Calculated properties

a-InGaZnO4 obtained at a quenching rate of 3 K ps⁻¹, Ga atom (bonded to 4 O; 3.41 Å from the defect) at an O vacancy holding one H (charge +1; as H on metal; the missing O was bonded to 2 Ga and 2 Zn; nearest metals Zn at 1.6 Å, Zn at 2.2 Å, Ga at 2.3 Å, Ga at 2.6 Å and Ga at 3.5 Å) / HSE06 on r²SCAN geometries (remark: such values missed their lab check; a learned potential made the glass) / nuclear quadrupole coupling constant C_Q of ⁷¹Ga 8.6 MHz